Computed values

crystal	space group	case	functional	result
Cu3Sn	P63/mmc, No. 194	sheared by +3% between the [0001] and [11-20] axes	PET-OMat-S (machine-learned potential)	energy relative to the unstrained structure 2.049 meV per atom; shear stress 1.549 GPa
V5In	Cmmm	-	DFT (r2SCAN)	volume 14 Å^3/atom
PbYZn	P63/mmc, No. 194	under biaxial strain of -2.25% in the (11-20) plane	rMS-RPBEl	electronic DOS in a window of about ±0.4 eV centered on the Fermi energy 0.189 states/eV per atom
GeInSbTe4	-	sheet	HSE06@PBE	theoretical band-gap energy 0.7 eV